First-principles data

According to hybrid DFT (HSE06), an Al atom (bonded to 6 O at 1.85 to 2.13 Å; 1.3 Å into the amorphous Al2O3 from the interface) in a stack of a-Al2O3/a-SiO2 stack (remark: one small model of the interface) has an aluminum partial atomic charge (IAO scheme, ground state) of 1.31 e.
According to hybrid DFT (HSE06), an Al atom (bonded to 5 O at 1.83 to 1.97 Å; 1.7 Å into the amorphous Al2O3 from the interface at the Ga face (0001) of Al0.25Ga0.75N) in a stack of Al0.25Ga0.75N(0001)–Al2O3 interface structure (remark: one small model of the interface; the glass has partly ordered) has an aluminum partial atomic charge (IAO scheme, ground state) of 1.33 e.
At the hybrid DFT (HSE06) level, an Al atom (bonded to 3 O at 1.77 to 2.01 Å; 1.6 Å from the defect's centre; 3.7 Å into the amorphous Al2O3 from the interface) at an O vacancy (charge 0; 5.1 Å into the amorphous Al2O3 from the interface) in a stack of amorphous Al2O3 on amorphous InGaZnO4 (remark: one small model of the interface) shows an aluminum partial atomic charge (IAO scheme, ground state) of 0.84 e.
At the hybrid DFT (HSE06) level, an Al atom (bonded to 6 O at 1.84 to 2.05 Å; 0.1 Å into the amorphous ZrO2 from the interface) in a stack of a-ZrO2/a-Al2O3 stack (remark: one small model of the interface) shows an aluminum partial atomic charge (IAO scheme, ground state) of 1.18 e.
According to hybrid DFT (HSE06), an Al atom (bonded to 4 O at 1.73 to 1.96 Å; 2.2 Å from the defect's centre; 1.7 Å into the amorphous Al2O3 from the interface) at an O vacancy (charge +2; 3.3 Å into the amorphous Al2O3 from the interface) in a stack of Al2O3 film on a cation-terminated (001) In0.5Ga0.5As substrate (remark: one small model of the interface; the alloy is an ordered stand-in) has an aluminum partial atomic charge (IAO scheme, ground state) of 1.36 e.